Computed values

Si0.6875Ge0.3125/Si on Si0.75Ge0.25(001)
functional: HSE06 with spin–orbit coupling
CBM of Si relative to Si$_{0.6875}$Ge$_{0.3125}$: -0.252 eV
VBM of Si$_{0.6875}$Ge$_{0.3125}$ relative to Si: 0.204 eV
calculated band gap E$_g$ of Si$_{0.6875}$Ge$_{0.3125}$: 1.009 eV
calculated band gap E$_g$ of Si: 0.961 eV

Fd$\bar{3}$m silicon(100)/P4$_3$2$_1$2 zinc diphosphide (001) heterointerface
functional: r²SCAN+rVV10 with HSE06 band edges
VBM of Si relative to ZnP$_2$: 0.95 eV
CBM of Si relative to ZnP$_2$: -0.06 eV

crystalline NbOs on an a-HfO$_2$ substrate, with 2 interfacial O atoms per nm²
functional: r²SCAN with HSE06 band edges
remark: a learned potential made the glass; doubtful
p-type barrier height: 3.797 eV

P3$_1$21 germanium dioxide (10$\bar{1}$0) on top of Fm$\bar{3}$m iridium(111)
functional: r²SCAN+rVV10
remark: this method missed its lab check
film material's bulk static relative permittivity normal to the interface: 6.02
optical permittivity ε$_{opt}$ of the film material (bulk crystal, along the film normal): 2.99

Im$\bar{3}$m lithium(110) on top of P31c silicon nitride (10$\bar{1}$0)
functional: r²SCAN+rVV10
shortest interatomic distance across the interface: 1.94 Å
interface dipole: 0.00 eV

iridium(111) on N-terminated ditantalum nitride (0001)
functional: r²SCAN+rVV10
remark: this method failed its lab check
work of separation (WoS): 2.48 J/m2
W$_{ad}$ (capped at 2γ_metal): 2.48 J/m2
angle of contact: 98 °

C2/c Cu$_6$Sn$_5$(110) on top of Pnma LaAsTe(100)
functional: r²SCAN+rVV10
shortest interatomic distance across the interface: 2.57 Å
interface dipole: 2.07 eV

Pbcn divanadium carbide (110) on top of Fd$\bar{3}$m ScNi$_2$(100)
functional: r²SCAN+rVV10
work of interfacial separation: 4.65 J/m2
shortest interatomic distance across the interface: 1.83 Å
contact potential difference: -0.55 eV